First-principles data

PBE gives a sheet of MoSeTe (remark: doubtful) an E_vac − E_VBM of 5.49 eV.

LDA gives the point defect Asᵢ⁰ in ZB GaAs (32 atoms/cell) (remark: doubtful: the moment doesn't fit the electron count, so bands are partly filled on this k-mesh) a net spin magnetic moment per cell of 0.799 Bohr magnetons and a highest spin moment of any atom of 0.239 Bohr magnetons.

PBE gives PtNi₃GeSi₃ (Pm) a formation enthalpy of -0.49 eV atom⁻¹.

PBEsol predicts that the (11-20) surface of HgKAs (P6₃/mmc) (thickness t = 6.8 Å) has an E_vac − E_VBM of 3.93 eV.

PBE gives the (100) surface of Fe₂BaS₄ (I4/m) (thickness t = 3.6 Å) (remark: doubtful) a density of states N(E) averaged over approximately EF ± 0.2 eV of 1.355 states/eV per atom.

PBEsol predicts that the point defect Se_S⁰ (site 2 of 3) in Zn₃BeS₃Se (P3m1) (32 atoms/cell) has a mean outward relaxation of the nearest neighbours around the defect of 0.079 angstrom and a largest atomic shift in the host crystal of 0.108 angstrom.

PBE predicts that the (10-10) surface of GaIn₅P₆ (P31m) (thickness t = 6.2 Å) has a conduction band minimum below the vacuum level of 4.19 eV.

PBE gives the (11-20) surface of WC-type NbN (P-6m2) (thickness t = 7.3 Å) a work function Φ of 3.61 eV. Experimentally, NbN (phase not stated) has a work function of 3.92 eV.

Tersoff (force field) predicts that CSi₇ (Cm) has an average volume per atom of 17.1 Å³ per atom.

SevenNet-l3i5 (machine-learned potential) predicts that the point defect Ti_Zr in ordered Hf₀.₂₅Zr₀.₇₅C (Pm-3m) (1 of 12 replaced) has a substitution energy E_sub of 0.40 eV.

r2SCAN gives MoW₂Si₆ (C2/m) an average volume per atom of 13.4 Å³ per atom.

PBEsol predicts that the (110) surface of CuNiSe₂S₂ (P2/m) (thickness t = 8.7 Å) has a mean distance to the closest neighbouring atom of 2.266 angstrom, a film thickness (nucleus to nucleus) of 7.156 angstrom and a shortest interatomic distance d_min of 2.116 angstrom.